DFT results

CoWB (Pnma) | r2SCAN+rVV10 | ε_d of occupied Co states -2.50 eV
CoWSi (Cmcm) | r2SCAN+rVV10 | ε_d of occupied Co states -2.33 eV